| formula | space group | system | theory | remark | substitution energy E_sub [eV] |
|---|---|---|---|---|---|
| D019 SnTi3 | - | Ni replacing Sn, 1/6 substitution | GGA-PBEsol | - | 1.5 |
| Rb2KTeH | P4/mmm | Bi substituting for Te, 1 in 8 | r2SCAN+D4 | - | 2.7 |
| YbAu4 | C2/m | Cd substituting for Au, 1 in 24 | HSE | doubtful: it includes the strain energy of another functional's geometry | -0.1 |
| MgGeAs2 | I-42d, No. 122 | Au replacing Mg, 1/8 substitution | BLYP+D3 | doubtful: it includes the strain energy of another functional's geometry | 2.3 |